MnCoO3 (R-3) by DFT (LDA) (remark: not the ground state) -> density of states within about 0.4 eV of the Fermi level 0.849 states/eV per atom, spin polarisation near the Fermi level -44.33 %, largest spin moment on one atom 2.537 μB
W (Im-3m), substitutional molybdenum, 1/32 substitution by revPBE -> density of states within about 0.4 eV of the Fermi level 0.469 states/eV per atom
Au (Im-3m) by DFT (PBEsol) -> density of states within about 0.4 eV of the Fermi level 0.277 states/eV per atom, elastic constant C11 162.7 GPa, elastic constant C12 173.2 GPa, elastic constant C44 71.85 GPa
NbMoB₄ (P6/mmm), tungsten substituting for niobium, 1/4 substitution by DFT (r2SCAN) -> density of states within about 0.4 eV of the Fermi level 0.390 states/eV per atom